With PBEsol, we obtain for the band of the O-H stretch of hydrogen-bonded OH bonded to Si (one mode per cell) at the reacting site after the step O-SiMe3* + ZrCl4 → O-ZrCl3* + SiMe3Cl (earlier: SiMe3(NMe2) binds at O-H and loses NMe2 as HNMe2) on α-cristobalite SiO2(101) with 4.9 single silanols per nm² (1.6 nm² cell) (remark: such values missed their lab check in r2SCAN+rVV10; the product may have lower forms) a harmonic wavenumber of 3432 cm-1.